First-principles data

| compound | space group | case | theory | remark | result |
|---|---|---|---|---|---|
| cubic yttrium(III) oxide | Ia-3, #206 | tantalum dopant on an yttrium site, Wyckoff position 24d, coordinated by 6 O at an average distance of 2.28 Å | DD-RSH-CAM | - | dNN(Ta–O) at q = -1 1.96 Å; off-centre displacement of the Ta atom at charge -1 0.60 Å; dNN(Ta–O) at q = -2 1.93 Å; off-centre displacement of the Ta atom at charge -2 0.80 Å |
| P-doped Σ7 (321)[-111] symmetric tilt grain boundary in fcc Rh | - | 0.81 nm² per solute atom | r2SCAN | not checked against measurements; the host has moments that may be an artifact | FS segregation energy with the solute in its most stable site on either fracture surface, substitutional site in bulk Rh as zero (negative = bound) -2.56 eV |